the gas-phase dissociative ionization e⁻ + BH2(OiPr) → BH(OiPr)⁺ + H + 2 e⁻
functional: r2SCAN-D4//ωB97X-D3(BJ)
remark: not checked against measurements
0 K thermochemical limit for the reaction: 10.36 eV

the gas-phase dissociative ionization e⁻ + ReO2F → ReOF⁺ + O + 2 e⁻
functional: CCSD(T)//ωB97X-D3(BJ)
remark: not checked against measurements; some of this molecule's thresholds have a large triples correction
0 K thermochemical limit for the reaction: 16.07 eV

electron-induced heterolytic cleavage GaH₃(PH₃) → GaH₂(PH₃)⁺ + H⁻ in the gas phase
functional: ωB97M-V//ωB97X-D3(BJ)
remark: not checked against measurements
0 K thermochemical limit for the reaction: 8.56 eV

non-crystalline In–Ga–Zn oxide with [In]:[Ga]:[Zn] = 3:1:1, In atom (with a share of the trapped electrons; neighbours O at 2.10, 2.16, 2.27 and 2.47 Å; nearest metal Zn at 2.61 Å; 3.24 Å from the defect) at interstitial H (charge -1; as a hydroxyl; nearest metals In at 2.7 Å, In at 2.8 Å, In at 2.9 Å, In at 3.0 Å and Zn at 3.1 Å)
functional: r2SCAN ΔSCF
remark: not checked against measurements; a learned potential made the glass; metals trap two of the electrons, and in HSE06 such forms are almost never as stable as charge +1; includes a lasting rearrangement of the glass; without the cell's charged background, about 0.2 eV higher per unit of positive charge
XPS chemical shift ΔEb of the In 3d level relative to its mean in the defect-free film: -0.43 eV

diamond cubic Si, N(Si)–Va(Si), M_tot = 1 μ_B at q = 0, M_tot = 0 μ_B at q = -1
functional: HISS
remark: the spin is unsure
configuration coordinate displacement ΔQ for the 0/-1 transition: 4.16 amu^½ Å
maximum displacement of any atom between the q = 0 and q = -1 geometries: 0.44 Å

aqueous cleavage of the Si-O bond of Si(OH)F2-OSiH3 (a cluster model of SiO2) by water (helped by acetic acid), 3 additional explicit water molecules, 1 M etchant, associative mechanism
functional: PBE0-D3(BJ)/SMD//B3LYP-D4
remark: this method missed its lab check; the change with temperature is unreliable
per-bond log10 TST rate (rate in s⁻¹) for 1 M etchant at T = 80 °C: 5.3

gaseous InMe2(CH2tBu)
functional: PBE0-D3(BJ)
shortest centre–ligand In–C bond length: 2.167 Å
longest In-C bond length, centre to ligand: 2.178 Å
central In atomic charge from intrinsic atomic orbitals: 0.96 e
Q_Bader of the central In: 1.22 e

Nb (Im-3m), Cd on Nb's site
functional: DFT (PBEsol)
remark: this method makes the host too soft in shear; this method missed its lab check
slope of the defect formation energy versus biaxial strain in the (110) plane (tensile positive): -9 meV/%
dE_f/dε (uniaxial stress ∥ [100], tensile ε > 0): -6 meV/%

amorphous In-Ga-Zn oxide (In:Ga:Zn = 1:3:6), In atom (bonded to 5 O and 1 H; to 6 O without the defect; 1.92 Å from the defect) at an O vacancy holding one H (charge -1; as H on metal; the missing O was bonded to 1 In, 2 Ga and 1 Zn; nearest metals Ga at 1.7 Å, Ga at 1.7 Å, Zn at 1.9 Å, In at 2.6 Å and Ga at 3.2 Å)
functional: LAK on r2SCAN geometries
remark: such values missed their lab check, which had only other elements; a learned potential made the glass; metals trap two of the electrons, and in HSE06 such forms are almost never as stable as charge +1
C_Q (e²qQ/h) of ¹¹⁵In: -233 MHz

SiO₂ on polar GaN surfaces, N atom (bonded to 4 Ga at 1.91 to 2.08 Å; 2.3 Å from the defect's centre; 3.3 Å into the GaN from the interface at the N face (000-1) of GaN) at interstitial H (charge -1; 2.0 Å into the GaN from the interface at the N face (000-1) of GaN) in a stack
functional: HSE06 ΔSCF
remark: atoms' shifts narrowly missed their lab check; one small model of the interface
ΔEB(N 1s) with respect to the mean EB inside the GaN without the defect: -0.69 eV

monoclinic (P21/c) HfO2 with Al on 3.12% of the cation sites and V on 3.12% of the cation sites, stress-free, one quasi-random Hf30AlVO64 cell
functional: r2SCAN+rVV10
⟨Z*⟩ of Al: 3.49 e
⟨Z*⟩ of Hf: 5.15 e
⟨Z*⟩ of V: 5.46 e
⟨Z*⟩ of O: -2.55 e

bare monoclinic ZrO2(-111), ordered monolayer of the phosphonic acid C12H27O3P (R-PO(OH)2 → RPO3H* + H*, R = dodecyl, H* on a surface anion), 4.51 molecules per nm², 2 per cell
functional: optB88-vdW on rev-vdW-DF2 geometries
remark: this kind of calculation missed its lab check; such changes were mostly too negative; a proton has passed between the heads, so the equation gives their average form
coating-induced work function change Δφ from the vacuum level shift under flat-band conditions: -1.05 eV

gas-phase ion-pair formation e⁻ + Et2S2 → CH3CH2S⁺ (rearranged) + CH3CH2S⁻ + e⁻, parent molecule: diethyl disulfide
functional: ωB97M-V//ωB97X-D3(BJ)
remark: not checked against measurements
0 K thermochemical limit for the reaction: 8.03 eV

Si(001)-(2×1):H with a single C atom directly beneath the reaction site, reaction Si3H8(g) + H* → SiH3* + Si2H6(g) (exchange with a surface group; the molecule's Si atom gives one of its own H atoms to the leaving group, and takes the surface's) at a surface Si atom, surface cell area 2.36 nm²
functional: ωB97M-V//r2SCAN+rVV10
remark: not checked against measurements
energy of adsorption before reaction, with negative values for bound states: -0.60 eV
reaction energy ΔE, separated reactants → separated products: -0.23 eV
reaction energy from separated reactants to adsorbed products, before desorption: -0.51 eV
product desorption energy: 0.28 eV

hydrolytic cleavage of the Si–F bond in Si(OH)F₂-F in liquid water, microsolvated by 3 additional waters, in pure water, associative channel
functional: DLPNO-CCSD(T)/CBS//B3LYP-D4 plus ωB97M-V/SMD solvation
remark: this method missed its lab check
reactant-complex free energy at 25 °C, referenced to the free reactants: 13.0 kJ mol⁻¹
Gibbs free energy change at 25 °C from the separated reactants to transition state 1 (Si-O bond-forming step): 27.4 kJ mol⁻¹
G_rel of the 1st intermediate (adduct, T = 25 °C, referenced to separated reactants): 13.7 kJ mol⁻¹
G(INT2, adduct) − G(separated reactants) at 25 °C: 20.7 kJ mol⁻¹
free energy of the third transition state (Si-F bond breaking) with respect to the isolated reactants at 25 °C: 45.3 kJ mol⁻¹
ΔG(separated reactants → product complex) at 25 °C: 23.9 kJ mol⁻¹

Zn(C₂H₅)Cl/Ir(111)
functional: r2SCAN+rVV10//rev-vdW-DF2
remark: the same calculation in rev-vdW-DF2 missed its lab check on binding energies; a bond is so stretched that an adsorbate may be little more than its pieces; some starts fell apart, so it may be short-lived
harmonic-oscillator adsorption free energy at 10 Pa, 200 °C: -0.76 eV
harmonic-oscillator adsorption free energy at 10 Pa, 300 °C: -0.53 eV
harmonic-oscillator adsorption free energy at 10 Pa, 400 °C: -0.29 eV